Simulation summary

Calculations on Al₂PdCuZr₂ in C2/m with hybrid DFT (HSE06) (remark: doubtful: the cells may be in different spin or electronic states, so their differences needn't come from the stated change) yield a ΔE_mix vs. Imma ZrCuAl and Imma ZrPdAl of -15.48 meV per atom. With DFT (PBEsol), we obtain for Al₄PdCu₃Zr₄ in P2/m (remark: doubtful: the cells may be in different spin or electronic states, so their differences needn't come from the stated change) a ΔE_mix vs. Imma ZrCuAl and Imma ZrPdAl of 0.848 meV per atom. With optB88-vdW, we obtain for Al₄Pd₃CuZr₄ in P2/m (remark: doubtful: it includes the strain energy of another functional's geometry) a ΔE_mix vs. Imma ZrCuAl and Imma ZrPdAl of 2.475 meV per atom.